DFT results

Formula & Symmetry & Case & Method & Remark & Result \\
\hline
amorphous HfO2 with 6.7 OH per nm² & - & reaction [C4H9O3P]H* + Hf(OtBu)4 → [C4H9O3P]Hf(OtBu)3* + tBuOH (Hf(OtBu)4 = tetrakis(tert-butoxo)hafnium) at a full inhibitor layer of butylphosphonic acid (bound by BuPO3H2 + OH* → PC4H10O3* + H2O; 3.3 per nm²), less one molecule per cell,, 1.19 nm² cell & ωB97M-V//r²SCAN+rVV10 & not checked against measurements; one patch of a glass that a learned potential made; other bonds change too & ΔE$_{rxn}$ (separated reactants → adsorbed products) -1.44 eV; reaction energy from the separated reactants to the separated products -0.55 eV \\
3C-SiC & F-43m & defect pair of O substituting for C and a Si monovacancy (O$_{\mathrm{C}}$–V$_{\mathrm{Si}}$), 3C polytype, charge -1, spin 1/2, about Cs symmetry, nucleus: Si with 4 C at 1.83 to 1.91 Å, 1.83 Å from the atom with the most spin, mean of 2 alike & PBEsol on HSE06 geometries & not a gapped ground state in this method & Voronoi spin population of the atom 0.012 electrons \\
a-Ga-Zn-O (cation ratio Ga:Zn = 2:1) & - & O atom (neighbours Ga at 1.77 Å (which has 3 O), Zn at 1.96 Å (5 O), Zn at 1.99 Å (4 O); 2.62 Å from the defect) at an O vacancy holding two H (charge +1; as two H on metals; the missing O was bonded to 2 Ga and 1 Zn; nearest metals Zn at 1.8 Å, Ga at 1.9 Å, Ga at 2.2 Å, Ga at 3.0 Å and Ga at 3.3 Å) & LAK on r²SCAN geometries & a learned potential made the glass; the structure isn't a minimum in HSE06; this form is never the stable one in HSE06 & ¹⁷O isotropic hfcc -19.4 MHz; ¹⁷O hyperfine coupling A$_{xx}$ (smallest-magnitude principal value) -2.4 MHz; intermediate-magnitude principal value of the ¹⁷O hyperfine tensor -2.7 MHz; principal ¹⁷O hyperfine coupling constant of largest magnitude -53.2 MHz \\
α-quartz SiO$_2$(0001) with a geminal silanol density of 9.7 nm⁻² & - & etch step (*O)SiF3 + HCl(g) + H2O(g) → *OH + H2O(g) + SiClF3(g) (HCl breaking the last Si-O back bond, with H2O as the proton's relay; once the site has reacted with 1 HF), computational cell spanning 1.44 nm² in the surface plane & transition-state theory on rev-vdW-DF2//r²SCAN+rVV10 & r2SCAN+rVV10 missed its lab check on barriers; a proton is already shared or passed in the adsorbed state; the products lie above the transition state & log10 of the rate constant in s⁻¹ for reaction from the adsorbed state at 25 °C -11.0; log10 of the rate constant in s⁻¹ for reaction from the adsorbed state at 250 °C -1.5; log10 of the rate constant in s⁻¹ for reaction from the adsorbed state at 600 °C 3.6 \\
monoclinic (P21/c) Hf0.5Zr0.5O2 with Lu on 6.25% of the cation sites and compensating vacancies on 1.56% of the O sites & - & clamped to the polar phase's (111) plane at 0% biaxial strain, in its own lowest orientation, one quasi-random Hf15Zr15Lu2O63 cell & r²SCAN+rVV10 & the monoclinic phase is strongly distorted & effective coordination of O atoms 3.2; average bond distance of O to its bonded neighbors 2.129 angstrom \\
InGaZnO$_4$ (amorphous) & - & In atom (bonded to 5 O; 2.76 Å from the defect) at an O vacancy holding one H (charge -1; as H on metal; the missing O was bonded to 2 In and 1 Ga; nearest metals Ga at 2.1 Å, Ga at 2.3 Å, In at 2.6 Å, In at 2.8 Å and In at 3.5 Å) & r²SCAN & not checked against measurements; a learned potential made the glass; it may ionize in a larger cell; metals trap two of the electrons, and in HSE06 such forms are almost never as stable as charge +1; without the cell's charged background, about 0.2 eV higher per unit of positive charge; with the core hole its sign may differ & In 1s binding energy shift in the initial-state approximation, relative to the In mean in the pristine film 0.04 eV; defect-induced initial-state shift in the In 1s binding energy of the same atom 0.12 eV \\
O vacancy holding one H in amorphous Ga-Zn oxide (Ga:Zn = 5:1) & - & site-averaged & r²SCAN & a learned potential made the glass; not checked against measurements; the RPA puts such levels lower in energy & transition level ε(+1/-1) measured down from the CBM -0.34 eV; depth of the ε(+1/-1) transition level below the CBM, after any downhill hop at each charge -0.42 eV \\
SiHN(CH$_3$)$_2$ on Co/Si-terminated CoSi$_2$(110) & - & - & rev-vdW-DF2 & - & q$_{Bader}$(ads) 0.29 e; Δφ on adsorption at 1.21 nm² per adsorbate -0.71 eV; upper end of the adsorbate's harmonic vibrational spectrum 3029 1/cm \\
single W adatom on a single pseudomorphic layer of Ag on Ru(0001) & - & - & transition-state theory on r²SCAN+rVV10 & not checked against measurements; the adatom is metastable, as it's lower once it enters or rearranges the surface; the added element's arrangement is assumed; only a scale, as the barrier is under 3 kT & adatom hop rate per path along the easy diffusion direction at 25 °C 3.9e+11 s⁻¹; adatom hop rate per path along the easy diffusion direction at 100 °C 4.7e+11 s⁻¹; adatom hop rate per path along the easy diffusion direction at 250 °C 5.9e+11 s⁻¹; adatom hop rate per path along the easy diffusion direction at 400 °C 6.7e+11 s⁻¹ \\
amorphous InGaZnO_x (In/Ga/Zn molar ratio 3/1/2) & - & In atom (bonded to 5 O at 2.04 to 2.33 Å), no defects, quench #3 & LAK on r²SCAN geometries & such values missed their lab check, which had only other elements; a learned potential made the glass & C_Q(¹¹⁵In) -293 MHz \\
CHCF$_2$ adsorbate on Ir(111) & - & - & rev-vdW-DF2 & - & q$_{Bader}$(ads) -0.41 e; Δφ on adsorption at 1.03 nm² per adsorbate 0.18 eV; upper end of the adsorbate's harmonic vibrational spectrum 2962 1/cm \\
(La, Ta) co-doped anatase TiO$_2$ (1 La_Ti + 1 Ta_Ti in 16 f.u.) & - & lowest-energy configuration in the search, zero-stress geometry, symmetry C2, a ≤ b along the parent anatase axes, single-domain crystal at constant strain, 0 K & r²SCAN+rVV10 with PBEsol's Born charges and ε∞ & this method missed its lab check; the cell is polar, so this may be a frozen ferroelectric's response & minimum principal static relative permittivity 21.9; middle eigenvalue of the static dielectric tensor 40.0; static dielectric constant ε$_s$ (largest principal component) 41.7 \\
gaseous AlHI2 & - & - & PBE0-D3(BJ) & - & total dipole moment 0.58 D; energy of the highest-lying occupied molecular orbital -7.81 eV; calculated HOMO–LUMO gap 5.89 eV; zero-point vibrational correction 22.7 kJ mol⁻¹; S°_298 326 J/(mol K); harmonic wavenumber of the strongest infrared band 612 1/cm \\
reaction TaCp(CO)* → Ta(CO)* + (Cp)* on Al-terminated Al3Ta(110) & - & - & rev-vdW-DF2 & this method puts whole depositions too far uphill & Δ$_r$E for separately adsorbed species 1.98 eV \\
bare W(110) & - & reaction Hf(OtBu)4 → C16H35HfO4* + H* (by C-H scission; Hf(OtBu)4 = tetrakis(tert-butoxo)hafnium) at a full inhibitor layer of acetic acid (bound by AcOH → C2H3O2* + ½ H2; 7.4 per nm²), less one molecule per cell,, 1.48 nm² cell & r²SCAN+rVV10 & not checked against measurements; a higher saddle may lie on the way & TS energy relative to separated reactants 2.48 eV; activation energy from the adsorbed state 3.12 eV; change in transition-state energy on inhibition, inhibited minus uninhibited, most favourable site on each surface 5.39 eV \\
monoclinic Ga$_2$O$_3$ & - & Cr substituting for Ga (Cr$_{\mathrm{Ga}}$), 1×10²⁰ cm⁻³ neutral defects on octahedrally coordinated Ga sites, 3 unpaired spins each & HSE06 (partly with r²SCAN force constants) + T-matrix and Boltzmann transport & the same calculation in r2SCAN missed its lab check; leaves out scattering by the defect's spin or reorientation & average inverse relaxation time for phonon-defect scattering at 1.5 THz (force-constant change ΔK only) 0.18 ns⁻¹; average inverse relaxation time for phonon-defect scattering at 2 THz (force-constant change ΔK only) 0.73 ns⁻¹; average inverse relaxation time for phonon-defect scattering at 3 THz (force-constant change ΔK only) 2.4 ns⁻¹; average inverse relaxation time for phonon-defect scattering at 4 THz (force-constant change ΔK only) 15 ns⁻¹; average inverse relaxation time for phonon-defect scattering at 6 THz (force-constant change ΔK only) 22 ns⁻¹ \\